When Al(CH3)2F adsorbed on Al-terminated Al3Ti(110) is calculated with detailed balance with unit sticking on rev-vdW-DF2 (remark: this method missed its lab check on binding energies; some starts fell apart, so it may be short-lived), the log10 of the desorption rate constant in s⁻¹ at 200 °C is 4.0, the log10 of the desorption rate constant in s⁻¹ at 300 °C is 6.3 and the log10 of the desorption rate constant in s⁻¹ at 400 °C is 7.9.

We ran r²SCAN+rVV10 on a free-standing (111) film of 2 cation layers cut from polar orthorhombic (Pca21) Hf0.5Zr0.5O2 (polar axis c, Hf and Zr in alternate planes, 1×2 cell, with 1 × (O²⁻ added on the positive face and O²⁻ taken off on the negative face) per 91 Å² cell) (remark: not checked against measurements; it may have no barrier to the lower form; only metastable) and found that its average bond length d_avg of O coordinated to 2 metal atoms at the surface with negative polarization charge is 2.00 Å, its mean Bader charge on O atoms coordinated to 2 cations on the negatively poled surface is -1.26 e, its average bond length d_avg of O coordinated to 3 metal atoms at the surface with negative polarization charge is 2.13 Å, its mean Bader charge on O atoms coordinated to 3 cations on the negatively poled surface is -1.33 e, its average bond length d_avg of O coordinated to 4 metal atoms at the surface with negative polarization charge is 2.18 Å and its mean Bader charge on O atoms coordinated to 4 cations on the negatively poled surface is -1.33 e.

We ran HSE06 on Ga-site Co in β-Ga2O3 (charge +1, spin 1/2, on the Ga site with 6 O at a mean 2.00 Å, about Cs symmetry, nucleus: Co with 6 O at 1.84 to 1.95 Å, part of the defect and with the most spin) (remark: transition-metal guests' couplings missed their lab check; the orbital term is left out, and may be large) and found that its ⁵⁹Co principal hyperfine coupling constant (smallest in magnitude) is -35.8 MHz, its ⁵⁹Co principal hyperfine coupling constant (second largest in magnitude) is 96.9 MHz, its ⁵⁹Co A-tensor principal component (largest in magnitude) is -379 MHz and its core-polarization contribution to the isotropic hyperfine coupling of ⁵⁹Co is -281 MHz.

We ran r²SCAN+rVV10 on layered hexagonal phase of GaN containing calcium at 16.7% and germanium at 16.7% of the cation sites, constrained to stay flat (no applied stress, one SQS realization with cell contents Ga32Ca8Ge8N48) and found that its N effective coordination number is 3.6 and its d_mean(N), bond length is 1.983 Å.